Calculated properties

Zr3TiGaAl3 [Pm]
functional: MACE-MPA-0 (machine-learned potential)
volume per atom: 18.4 Å³ per atom

cadmium selenide, (101̄0)-oriented film, approximately 11 Å thick, with Te on the outermost Se sites
functional: DFT-LDA
ionization energy: 5.20 eV

rhombohedral TaW₂N₃ [R32, rhombohedral]
functional: DFT (PBEsol)
electronic density of states near the Fermi level (within about 0.4 eV): 0.444 states/eV per atom

ZnTeO4 [Pnma], (100) surface, 9.7 Å film
functional: DFT (PBE)
surface energy γ: 1.18 J/m^2